compound	symmetry	case	functional	remark	result
wurtzite GaN	P63mc	S on N's site next to a vacancy of Ga, net spin 1 μB at charge -1 and 0 μB at charge -2	DFT-HSE06	such energies were too low in their lab check	E$_{em}$ for electron capture at q = -1 (vertical, if radiative) 0.69 eV; vertical optical ionization energy, electron to the conduction band, initial charge state -2 1.91 eV; vertical emission energy for recombination of a valence band hole with the defect in charge state -2 1.31 eV; Franck-Condon photoionization energy for hole release from charge -1 2.52 eV
β-Si$_{3}$N$_{4}$(10$\bar{1}$0) surface with 4.5 NH$_{2}$ and 4.5 NH groups per nm²	-	C atom (bonded to 3 H and Al; C-Al 1.96 Å) of intact adsorbed AlMe2Cl, adsorbate coverage of 0.76 per nm²	PBEsol ΔSCF on r²SCAN+rVV10 geometries	not checked against measurements	C 1s binding energy shift relative to C bonded to 3 H and Al in gas-phase AlMe2Cl -2.23 eV
formation of CH$_{3}$O* and H* from CH$_{3}$OH* on the Mo(110) slab with EtCp preadsorbed at a surface density of 2.3 nm⁻²	-	slab area 1.75 × 10⁻¹⁴ cm² per cell	harmonic transition-state theory on r²SCAN+rVV10//rev-vdW-DF2	the same calculation in rev-vdW-DF2 missed its lab check on clean surfaces' barriers	log10(k$_{f}$/s⁻¹) at 200 °C 10.2; log10(k$_{f}$/s⁻¹) at 300 °C 10.6; log10(k$_{f}$/s⁻¹) at 400 °C 10.8; log10 of the backward rate constant in site⁻¹ s⁻¹ at 300 °C and unit coverages -3.8; log₁₀ of the reaction probability per gas-surface collision at 300 °C, without blocking by the layer -0.9
the reaction Al(N(CH3)2)2Cl* → Al(N(CH3)2)Cl* + N(CH3)2* on Al-terminated NiAl(100)	-	-	r²SCAN+rVV10//rev-vdW-DF2	the same calculation in rev-vdW-DF2 missed its lab check	activation energy (E$_{a}$) relative to the adsorbed reactant state 0.95 eV; E$_{TS}$ − E(gas-phase reactant) -2.86 eV
an antiparallel bilayer of GaSe-type AlSe sliding from AbbA BaaB to AbbA CbbC stacking	-	sites lettered from the bottom, anions in capitals	DFT (LDA)	not checked against measurements; the LDA lacks long-range dispersion	interlayer binding energy (in AbbA BaaB stacking) 8.23 meV/Å²
a-In-Zn-O (cation ratio In:Zn = 2:1)	-	In atom (neighbours O at 2.07, 2.19, 2.22, 2.27 and 2.35 Å; H at 1.83 Å; nearest metal In at 3.12 Å; 1.83 Å from the defect) at interstitial H (charge -1; as H on metal; nearest metals In at 1.8 Å, In at 2.1 Å, In at 2.4 Å, Zn at 3.0 Å and Zn at 3.1 Å)	r²SCAN ΔSCF	not checked against measurements; a learned potential made the glass; usually not the lowest form at this charge; without the cell's charged background, about 0.2 eV higher per unit of positive charge	In 3d core-level binding energy shift relative to the In average in the defect-free film -0.41 eV
clean Cu$_{2}$O(111) surface	-	C atom (bonded to H, N and C; one of 2 alike) of intact adsorbed pyridine, adsorbate coverage of 0.81 per nm²	r²SCAN+rVV10	another termination may be more stable; the surface is metastable, as it has a lower form; includes a rearrangement of the slab	internuclear distance of the carbon-hydrogen bond 1.09 Å; internuclear distance of the carbon-nitrogen bond 1.35 Å; d_C-C 1.38 Å; vertical distance above the highest heavy atom of the adsorbate-free surface 2.1 Å
amorphous In-Ga-Zn oxide (In:Ga:Zn = 4:1:1)	-	In atom (neighbours O at 2.06, 2.18, 2.20, 2.20 and 2.55 Å; H at 1.87 Å; nearest metal In at 3.14 Å; 1.87 Å from the defect) at an O vacancy holding two H (charge 0; as two H on metals; the missing O was bonded to 4 In; nearest metals In at 2.1 Å, In at 2.2 Å, In at 2.3 Å, In at 2.4 Å and Ga at 3.2 Å)	DFT-r2SCAN	not checked against measurements; a learned potential made the glass; with the core hole its sign may differ	In 1s XPS binding energy shift (initial-state approximation) referenced to the mean of all In sites in the defect-free film 0.34 eV; initial-state indium 1s core-electron binding energy minus that of the same atom without the defect 0.14 eV
neutral Si–O bond hydrolysis in Si(OH)F$_{2}$–OSiH$_{3}$ (SiO$_{2}$ cluster model) in water	-	associative pathway in pure water, 2 extra explicit H2O	DLPNO-CCSD(T)/CBS//B3LYP-D4 plus ωB97M-V/SMD solvation	this method missed its lab check; the change with temperature is unreliable	log10 of the reaction rate per bond in 1/s from the Eyring equation for pure water at 80 °C 2.4; log10 of the reaction rate per bond in 1/s from the Eyring equation for pure water at 160 °C 2.9
substrate-free HfO$_{2}$ film 6 cation layers thick, cut parallel to the (101) plane of the tetragonal P42/nmc crystal	-	indexed on a 3.6 × 3.6 × 5.2 Å cell, with 2 H2O taken up on each face, doped with 1 Al for Hf and 1 interstitial H per 45 Å² cell, dopants in the outermost cation layer at the face with the lower vacuum level before doping	one-shot HSE06 on r²SCAN+rVV10 orbitals and geometries	not checked against measurements; the doped film is only metastable	ΔE$_{sol}$(Al) (corundum + H$_{2}$O in, monoclinic HfO$_{2}$ out) -0.628 eV per Al
stibnite Sb2S3	Pnma	interstitial Si	r²SCAN+rVV10 with HSE06 band edges	a lower state may be missing	E(4+/2+) - E$_{VBM}$ 0.83 eV; E$_{CBM}$ - E(4+/2+) 1.00 eV; E(2+/0) - E$_{VBM}$ 1.49 eV; E$_{CBM}$ - E(2+/0) 0.34 eV
clean Ge(111)-2×2 with adatoms	-	reaction SiH2I2(g) → SiH2I* + I* (dissociative adsorption; SiH2I goes to the Ge rest atom and I to the Ge adatom) at an adatom and the nearest rest atom (bare Ge and bare Ge), 1.66 nm² cell	r²SCAN+rVV10	-	d_Si-Ge (new bond, final state) 2.38 Å; d_I-Ge (new bond, final state) 2.58 Å
trinickel silicide (Ni$_{3}$Si)	Pm$\bar{3}$m	iodine interstitial migration, I substituting for Si and displacing it when at rest, top saddle along the 3D diffusion path, I bonded to 8 Ni and 2 Si, host Ni shifted off ideal lattice positions	DFT-r2SCAN	rough, from a coarse k-mesh	relaxation volume 36.6 Å³
reactant complex of the gas-phase abstraction Ti(N(CH3)2)2Cl2 + SiH3 → Ti(N(CH3)2)2Cl + SiH3Cl	-	multiplicity: doublet	ωB97M-V//ωB97X-D3(BJ)	not checked against measurements	H − H(separated reactants) at 298 K -13.1 kJ/mol
hafnium(IV) silicate (HfSiO$_{4}$)	I4$_{1}$/amd	nitrogen–nitrogen defect pair ($\mathrm{N_{O}}$–$\mathrm{N_{O}}$), defect charge +1, electron spin 1/2, point symmetry ~C1	PBEsol on HSE06 geometries	a lower, rearranged state exists	total spin population on the Hf atoms 0.04 electrons; total spin population on the N atoms 0.78 electrons; total spin population on the O atoms 0.14 electrons; total spin population on the Si atoms 0.04 electrons
tungsten(IV) selenide (WSe$_{2}$)	-	struck W lattice atom, 2H, 6-fold Se-coordinated PKA, 150 atoms, T = 0 K, r2SCAN+rVV10 lattice constants, PKA direction [-1 0.52 0.48 0.11] at 36° to a bond, impact parameter 0.9 Å on the W atom 3.2 Å ahead, one run, E$_{PKA}$ = 51.4 eV	r²SCAN molecular dynamics	-	potential energy increase ΔU with respect to the ideal lattice after 1058.43 fs 21.05 eV